DFT results

Crystal  Symmetry  Theory  Remark  Result
MgHg2ZnS4  R3m  DFT (PBEsol)  -  orientationally averaged effective hole mass (harmonic average) 0.210 m0; isotropic shear modulus μ (Hill approximation) 18.48 GPa; aggregate Young's modulus Y (VRH) 50.47 GPa; elastic stiffness c11 90.99 GPa; elastic stiffness c12 48.47 GPa
Li2TlGaTe4  I-4  DFT (PBEsol)  -  orientationally averaged effective hole mass (harmonic average) 0.364 m0; isotropic shear modulus μ (Hill approximation) 10.46 GPa; aggregate Young's modulus Y (VRH) 27.72 GPa; elastic stiffness c11 34.30 GPa; elastic stiffness c12 19.77 GPa
BaAg2SiSTe3  Cm  BEEF-vdW  -  orientationally averaged effective hole mass (harmonic average) 0.517 m0
La$_3$InCu$_4$O$_8$  R$\bar{3}$m  vdW-DF  doubtful  orientationally averaged effective hole mass (harmonic average) 2.107 m0
Ba$_2$Mg$_3$O$_5$  Immm  TASK  -  orientationally averaged effective hole mass (harmonic average) 1.046 m0
ordered Cd$_{0.5}$Hg$_{0.5}$C$_2$N$_2$Se$_{1.5}$S$_{0.5}$  P1  DFT (r2SCAN)  doubtful  orientationally averaged effective hole mass (harmonic average) 3.390 m0
Sr$_2$InBiO$_6$  C2/m  r2SCAN+D3(BJ)  doubtful  orientationally averaged effective hole mass (harmonic average) 0.853 m0
Mg$_3$Zn$_3$S$_2$Te$_4$  P1  rMGGAC  doubtful  orientationally averaged effective hole mass (harmonic average) 0.691 m0
Mg2Ga2S3Te2  P-3m1  rev-vdW-DF2  -  orientationally averaged effective hole mass (harmonic average) 0.254 m0; isotropic shear modulus μ (Hill approximation) 21.61 GPa; aggregate Young's modulus Y (VRH) 53.93 GPa; elastic stiffness c11 87.44 GPa; elastic stiffness c12 30.02 GPa
ScIn$_3$O$_4$Cl$_2$Br$_2$  Fmm2  rVV10  doubtful  orientationally averaged effective hole mass (harmonic average) 1.689 m0
Al$_2$GaB$_2$P$_5$  Cm  MS1  -  orientationally averaged effective hole mass (harmonic average) 0.444 m0; alloy formation enthalpy from the Imm2 parent compounds Al$_3$B$_2$P$_5$ and Ga$_3$B$_2$P$_5$ -1.283 meV/atom
ordered PbSe$_{0.8}$Te$_{0.2}$  R3m  DFT (r2SCAN)  -  orientationally averaged effective hole mass (harmonic average) 1.600 m0
ordered Cs$_{0.5}$Rb$_{0.5}$PbF$_3$  Pm  hybrid DFT (HSE06)  doubtful  orientationally averaged effective hole mass (harmonic average) 3.359 m0
Ba$_2$SrBr$_6$  P$\bar{6}$2m  PBEsol+D3  -  orientationally averaged effective hole mass (harmonic average) 1.027 m0
Ba$_4$Hf$_3$PbO$_{12}$  P4/mmm  DFT (PBEsol)  doubtful: two programs disagree under PBEsol  orientationally averaged effective hole mass (harmonic average) 0.630 m0
Cd2Be3S3Se2  Imm2  DFT (PBEsol)  doubtful  orientationally averaged effective hole mass (harmonic average) 0.408 m0